Crystal, Case, Theory, Remark, Result
Mg on Ga's site with added H near the interface of amorphous SiO2 on amorphous InGaZnO4 (model 2), 3.9 Å into the amorphous InGaZnO4 from interface 1, HISS, one site in one model; a metastable level in HSE06; the same calculation in HSE06 missed its lab check, Fermi level above the amorphous InGaZnO4 VBM at which charge states +2 and +1 have equal formation energy 2.07 eV
"O vacancy with extra NH, near the a-Al2O3/a-InGaZnO4 interface", "in the amorphous Al2O3, 5.1 Å away from interface 1", TASK, one site in one model; one charge is only metastable; the glass itself may hold the carrier; the same calculation in HSE06 missed its lab check, Fermi level above the amorphous InGaZnO4 VBM at which charge states +2 and 0 have equal formation energy -0.07 eV